DFT results

- interstitial H near the interfaces of ZrO2 on an interfacial SiO2 layer on Si(001), 2.4 Å into the amorphous ZrO2 from interface 2, the first interface of SiO2 with ZrO2, bonded to 1 O at charge +1, bonded to 2 Zr at charge -1, Fermi level at the VBM of Si, against H2 molecules: r²SCAN (remark: one site in one model; not converged with the cell's size; not checked against measurements) formation energy (charge +1) -0.29 eV
- m-HfO2, nitrogen-for-oxygen substitution, 3-coordinated O site, defect charge +4, 1 unpaired electron, N off-centre in a vacancy–interstitial-like configuration, phonon scattering by free carriers omitted, defect density 1×10²⁰ cm⁻³: r2SCAN + T-matrix and Boltzmann transport (remark: this method missed its lab check on dopants that give free carriers; the defect's scattering is probably a little low; leaves out scattering by the defect's spin or reorientation; the host's anharmonic force constants fit less well than usual) mean phonon-defect scattering rate from the force-constant change alone (1.5 THz) 10 ns⁻¹, mean phonon-defect scattering rate from the force-constant change alone (2 THz) 34 ns⁻¹, mean phonon-defect scattering rate from the force-constant change alone (3 THz) 98 ns⁻¹, mean phonon-defect scattering rate from the force-constant change alone (4 THz) 130 ns⁻¹, mean phonon-defect scattering rate from the force-constant change alone (6 THz) 170 ns⁻¹, mean phonon-defect scattering rate from the force-constant change alone (8 THz) 180 ns⁻¹
- IM2 in H2O-driven scission of the Si–N bond of the silicon nitride model cluster SiF3–N(SiH3)2 in water, 1 further explicit water, in pure water, associative path; at this point: adduct: B3LYP-D4/C-PCM Si-N distance (bond to the leaving group) 2.025 Å, Si-O distance (new bond) 1.629 Å, angle between the new bond and the bond to the leaving group 86 degrees
- uncovered (0001) face of cobalt, surface Co atom (bonded to 9 Co, and to 2 C of the adsorbate; 0.3 Å above the adsorbate-free surface's top heavy atom) beside the adsorbed product of the step W(CO)5* → W(CO)4* + CO* (earlier: W(CO)6 dissociates at its bond to CO), adsorbed at a surface density of 1.19 × 10¹⁴ per cm²: r2SCAN on r2SCAN+rVV10 geometries (remark: the product may have lower forms) Bader charge of Co (ground state) 0.14 e, Bader charge of Co (with the core hole, counting its charge) 0.08 e, local spin moment of Co (ground state) 0.78 μB, local spin moment of Co (with the core hole) 0.11 μB
- sapphire (Al2O3), tantalum interstitial, net magnetization 1 μB (q = 0), 2 μB (q = -1), metastable geometry for q = 0: HSE06 (remark: one charge is never the lowest (negative U); the spin is unsure; one vibration describes it poorly; from an extrapolated curve; such barriers missed their lab check, and real ones can be far lower) classical capture barrier from the configuration-coordinate curves (electron capture at charge 0) 0.52 eV, Marcus capture barrier (electron capture at charge 0) 0.25 eV
- reaction Sc(MeCp)3* → Sc(cyclo[C(CH2)CHCHCHCH])(MeCp)2* + H* on Sc/Si-terminated ScSi(010) (axes c < a < b): rev-vdW-DF2 (remark: this method missed its lab check) energy of the transition state relative to the gas-phase reactant -1.05 eV
- Al3Nb (#139), phosphorus interstitial, at 1 bar P2, assuming no compound formation: RPBE on rescaled r2SCAN geometries (remark: not checked against measurements) log10 of the solubility in P atoms per host atom (100 °C) -48.4, log10 of the solubility in P atoms per host atom (400 °C) -28.9, log10 of the solubility in P atoms per host atom (800 °C) -19.7
- glassy phosphosilicate network of composition Si32P4O74 with 0.125 P atoms per Si, reaction Si-O + H2S → Si-SH + H-O of one molecule with one Si-O bond, a single 1.63 Å bond, picked for its low product energy, between the attacked Si (bound to 4 O) and the leaving O (bound to 2 Si, bond angle 137°): rev-vdW-DF2 on r2SCAN+rVV10 geometries (remark: the same calculation in r2SCAN+rVV10 missed its lab check on reaction energies; the glass is a bond-switching model) reaction energy (from the free gas and the empty glass, negative if favourable) 0.11 eV